MoCuAl2 [P4/mmm], neutral Cu vacancy, 32-atom cell; r2SCAN meta-GGA; mean radial shift ⟨Δr⟩ of the defect's first neighbours (negative if inward) -0.004 Å; greatest distance moved by any host atom 0.019 Å
TlIn₄I₅ [C2/m, No. 12], V_In⁰ center (site 2 of 2), calculated in a cell of 30 atoms; DFT (PBEsol); mean radial shift ⟨Δr⟩ of the defect's first neighbours (negative if inward) 0.056 Å; greatest distance moved by any host atom 0.172 Å
ordered ZrI₀.₅Br₂.₅ [Amm2, No. 38], V_Br⁰ center (site 2 of 3), calculated in a cell of 32 atoms; r2SCAN+D3(BJ); mean radial shift ⟨Δr⟩ of the defect's first neighbours (negative if inward) 0.223 Å; greatest distance moved by any host atom 0.233 Å
Ca2PtGe2 [C2/m], neutral Ca vacancy (11-fold site), 30-atom cell; r2SCAN meta-GGA; mean radial shift ⟨Δr⟩ of the defect's first neighbours (negative if inward) -0.009 Å; greatest distance moved by any host atom 0.126 Å
FeZnSn₂O₆ [R3, No. 146], V_Fe⁰ center, calculated in a cell of 40 atoms; r2SCAN meta-GGA; mean radial shift ⟨Δr⟩ of the defect's first neighbours (negative if inward) 0.116 Å; greatest distance moved by any host atom 0.251 Å
Cu₂SnS₂Se [Cm, No. 8], V_Sn⁰ center, calculated in a cell of 36 atoms; r2SCAN meta-GGA; mean radial shift ⟨Δr⟩ of the defect's first neighbours (negative if inward) -0.075 Å; greatest distance moved by any host atom 0.200 Å
YCuSi [P-6m2, No. 187], V_Si⁰ center, calculated in a cell of 36 atoms; r2SCAN meta-GGA; mean radial shift ⟨Δr⟩ of the defect's first neighbours (negative if inward) -0.032 Å; greatest distance moved by any host atom 0.055 Å
Sc₈Ta [I4/mmm, No. 139], V_Sc⁰ center (next to 11 Sc and 1 Ta), calculated in a cell of 27 atoms; r2SCAN meta-GGA; mean radial shift ⟨Δr⟩ of the defect's first neighbours (negative if inward) 0.006 Å; greatest distance moved by any host atom 0.276 Å
Sr₂Pt₄NiGa₃ [P-4m2, No. 115], V_Ga⁰ center (5-fold site), calculated in a cell of 30 atoms; DFT (PBEsol); mean radial shift ⟨Δr⟩ of the defect's first neighbours (negative if inward) 0.047 Å; greatest distance moved by any host atom 0.681 Å
Rb₂LiLuCl₆ [Fm-3m, No. 225], V_Li⁰ center, calculated in a cell of 40 atoms; DFT (PBEsol); mean radial shift ⟨Δr⟩ of the defect's first neighbours (negative if inward) 0.024 Å; greatest distance moved by any host atom 0.444 Å
MgCdZn₂O₄ [I-42m, No. 121], V_Cd⁰ center, calculated in a cell of 32 atoms; HSE06 hybrid DFT (remark: doubtful: the cell, or its vacuum, may be too small for this result); mean radial shift ⟨Δr⟩ of the defect's first neighbours (negative if inward) 0.307 Å; greatest distance moved by any host atom 0.311 Å
Ba3MgAg3 [P-1], neutral Ba vacancy (7-fold site), 28-atom cell; r2SCAN meta-GGA; mean radial shift ⟨Δr⟩ of the defect's first neighbours (negative if inward) 0.098 Å; greatest distance moved by any host atom 0.417 Å